First-principles data

## ScHf4N4 (space group C2/m)
r2SCAN meta-GGA results
total magnetic moment per atom: 0.0 Bohr magnetons per atom

## C1 Ti1 V2 (space group Cmcm, #63)
r2SCAN meta-GGA results
total magnetic moment per atom: 0.0 Bohr magnetons per atom

## Ba2 O12 Re2 W1 (space group C2/c, #15)
DFT (PBEsol) results
shear elastic modulus: 14 GPa
Young's modulus: 37 GPa

## Cd1 Se4 Y2 (space group Imma, #74)
r2SCAN+rVV10 results
total magnetic moment per atom: 0.0 Bohr magnetons per atom

## K1 Li2 Sb1 Te4 (space group I-42m, #121), (110) slab
r2SCAN+rVV10 results
E_surf: 0.3 J/m2

## Ir2 Pt6 V1 (space group P-31m, #162)
r2SCAN meta-GGA results
total magnetic moment per atom: 0.0 Bohr magnetons per atom

## Co1 Ga7 Sb8 (space group F-43m, #216)
r2SCAN+rVV10 results
total magnetic moment per atom: 0.1 Bohr magnetons per atom

## O2 Sn1 Zr2 (space group I4/mmm, #139)
r2SCAN meta-GGA results
bulk modulus B: 141 GPa

## Nb2 S2 Ta3 Ti2 (space group I4/mmm, #139)
r2SCAN meta-GGA results
bulk modulus B: 77 GPa

## Mn11Pd21 (space group P4/mmm)
r2SCAN meta-GGA results
mean atomic volume: 15 Å^3/atom

## rhombohedral K2Sn2O3
r2SCAN meta-GGA results
ΔE_f: -1.6 eV/atom

## Al3 As3 Mg1 Te1 (space group P3m1, #156), (11-21) slab
r2SCAN+rVV10 results
E_surf: 0.8 J/m2

## Cu1 Ga1 Hg2 (space group I4/mcm, #140)
r2SCAN meta-GGA results
ΔE_f: 0.1 eV/atom

## C7 Ta12 (space group P31m, #157), (10-13) slab
r2SCAN meta-GGA results
E_surf: 3.1 J/m2

## Mg3Zn7F20 (space group P2/m)
r2SCAN meta-GGA results
mean atomic volume: 11 Å^3/atom

## Sc3TaN4 (space group Cmmm), (201) surface
r2SCAN meta-GGA results
remark: on (201), with the saddle 0.03 eV below the gas
r2SCAN NH3(g) dissociative chemisorption barrier: 0.00 eV

## Ba14 Cs2 O17 Ti2 (space group P4/nmm, #129)
r2SCAN+rVV10 results
mean atomic volume: 26 Å^3/atom

## cubic pyrochlore bismuth pyrotitanate
r2SCAN+U results
total magnetic moment per atom: 0.0 Bohr magnetons per atom

## Al1 Ca2 Li1 Mg2 N4 (space group C2/m, #12)
DD-r2SCANH results
DD-r²SCANH E_g(min. direct) − E_g(fundamental): 0.07 eV

## O6 Sn1 Ti2 (space group Pbcn, #60)
r2SCAN meta-GGA results
self-trapping energy of the electron polaron: 0.24 eV
depth of the electron polaron state below the conduction band minimum: 0.55 eV
depth of the self-trapped electron level on Ti: 0.55 eV

## Ag1 Be1 Ga1 Te3 (space group Cc, #9), H_i
r2SCAN+rVV10, against HSE06's band edges results
donor CTL below the CB minimum: 1.05 eV
acceptor level above the VBM: 0.30 eV
min(E_T − E_V, E_C − E_T) for the deepest defect level: 0.30 eV
formation energy of interstitial H⁺ with the Fermi level at the valence band maximum: 1.41 eV

## Ca2PaN3 (space group Cmcm)
r2SCAN meta-GGA results
ΔE_f: -1.3 eV/atom

## NdTaO4 (space group Pbca)
r2SCAN meta-GGA results
ΔE_f: -3.4 eV/atom

## LaGe3 (space group R-3m), (10-14) surface
r2SCAN meta-GGA results
E_surf: 0.6 J/m2